Computed values

formula	symmetry	system	theory	remark	result
amorphous In-Ga-Zn-O (In:Ga:Zn = 1:1:4)	-	O atom (bonded to 4 Zn; 3.03 Å from the defect) at an O vacancy (charge 0; the missing O was bonded to 1 Ga and 3 Zn; nearest metals Zn at 1.5 Å, Ga at 1.6 Å, Zn at 2.2 Å, Zn at 2.6 Å and Zn at 2.8 Å)	r2SCAN	such values missed their lab check; a learned potential made the glass; includes a lasting rearrangement of the glass; the sign means little, as η is near 1	NQCC C_Q for ¹⁷O -2.58 MHz; EFG asymmetry parameter η 0.93
solid Rh(C6H10)(C5H5) (C6H10 has SMILES C=CCCC=C)	-	molecular crystal, space group Pc, 2 formula units per primitive cell, hypothetical packing copied from the Co analogue, an ordered model of a disordered crystal	r2SCAN-D4//rev-vdW-DF2	the same calculation in rev-vdW-DF2 missed its lab check on differences between like compounds	static energy of sublimation ΔE$_{sub}$, phonons and molecular vibrations excluded 84.2 kJ/mol; sublimation enthalpy at 298 K, estimated as the static lattice energy magnitude minus 2RT 79.2 kJ/mol; D4 dispersion correction to the static sublimation energy 54.9 kJ/mol
gas-phase dissociation SnMe2Cl2⁺ → SnMeCl2 + CH3⁺	-	-	ωB97M-V//ωB97X-D3(BJ)	not checked against measurements	dissociation energy D_0 2.88 eV
the gas-phase dissociative ionization e⁻ + SiH3(CH2SiMe3) → SiH2(CH2SiMe3)⁺ (rearranged) + H + 2 e⁻	-	-	r2SCAN-D4//ωB97X-D3(BJ)	not checked against measurements	thermodynamic energy threshold E$_{thr}$ at 0 K 9.89 eV
a free-standing (111) film of 5 cation layers cut from monoclinic (P21/c) HfO2	-	with 4 HF taken up on each face per 49 Å² cell	one-shot HSE06 on r2SCAN+rVV10 orbitals and geometries	not checked against measurements; sensitive to the arrangement of H; the k-mesh can miss a band edge	ionisation energy I (mean of top and bottom faces) 8.58 eV; E$_{ea}$ averaged over the two sides 2.70 eV; calculated VBM–CBM gap (counting any surface states) 5.9 eV
a-Si$_{3}$N$_{4}$ slab terminated by NH$_{2}$ (4.3 nm⁻²) and NH (4.3 nm⁻²)	-	reaction [CH3O3S]* + Ru(EtCp)2 → EtCp* + [CH3O3S]Ru(EtCp) (Ru(EtCp)2 = bis(ethylcyclopentadienyl)ruthenium) at a full inhibitor layer of methanesulfonic acid (bound by MeSO3H + NH2* → CH3SO3* + NH3; 3.4 per nm²), A = 1.16 nm², P = 10 Pa	transition-state theory on ωB97M-V//r2SCAN+rVV10	not checked against measurements; from a constrained structure, not a true saddle; its edge-sharing tetrahedra may be unusually reactive; one patch of a glass that a learned potential made; the final products' energy is unknown; the slab has a lower form; with estimated vibrations	base-10 logarithm of the per-site net rate in s⁻¹ at 150 °C, assuming no competing reactions -61.7; base-10 logarithm of the per-site net rate in s⁻¹ at 250 °C, assuming no competing reactions -50.2; base-10 logarithm of the per-site net rate in s⁻¹ at 350 °C, assuming no competing reactions -42.3
ZrSi2	Cmcm	Co on Si's site, the 4c Si site whose nearest neighbor is Si at 2.39 Å	RPBE	not checked against measurements; it's magnetic in only some functionals	ΔE$_{f}$ relative to the most stable Co site (Zr-rich limit set by E$_{f}$ = 0 for a native defect) 0.00 eV; ΔE$_{f}$ relative to the most stable Co site (Si-rich limit set by E$_{f}$ = 0 for a native defect) 1.78 eV; formation energy relative to the most stable Co site, at the midpoint of the chemical potential range 0.00 eV
RuCp2 adsorbed on Ge(100)-(2×1), with one Cl on each dimer atom	-	molecularly adsorbed at 0.78 per nm²	r2SCAN+rVV10	the gap nearly closes, so it's sensitive to the cell and method	shortest nonbonded distance from Ru of the adsorbed species to Cl of the substrate surface 3.78 Å; largest change in Ru-C bond length on adsorption 0.014 Å
Al(CH3)Cl2 adsorbed on Rh(111)	-	-	detailed balance with unit sticking on optB88-vdW//rev-vdW-DF2	the same calculation in rev-vdW-DF2 missed its lab check on binding energies	lg(k$_{des}$/s⁻¹) at T = 200 °C -4.2; lg(k$_{des}$/s⁻¹) at T = 300 °C -0.5; lg(k$_{des}$/s⁻¹) at T = 400 °C 2.0
CO adsorbed on the Si-terminated CoSi$_{2}$(111) surface pre-covered by 2.7 Co nm⁻²	-	cell cross-section 1.12 nm^2	rev-vdW-DF2	this method missed its lab check on clean surfaces; the program warned about an electronic state	energy of adsorption (negative = exothermic) -2.08 eV; shift in adsorption energy vs. the clean surface (positive if weaker) -0.55 eV
AlN(10-10), with one OH on each top Al and one H on each top N, after adsorbing 4.3 HF per nm²	-	removal of one surface atom as AlF3(g), 0.93 nm^2 surface supercell	r2SCAN+rVV10	not checked against measurements; a rebuilt layer, which a real surface needn't reach; an upper bound; the starting surface has a lower form	E$_{removal}$ (easiest site found, any ligands from the surface) 4.39 eV
monoclinic arsenic selenide	-	boron interstitial (B$_{\mathrm{i}}$)	r2SCAN+rVV10	-	d$_{NN}$(B–Se) at q = +3 1.93 Å; d$_{NN}$(B–Se) at q = +1 2.05 Å; d$_{NN}$(B–Se) at q = 0 2.05 Å; d$_{NN}$(B–Se) at q = -1 2.04 Å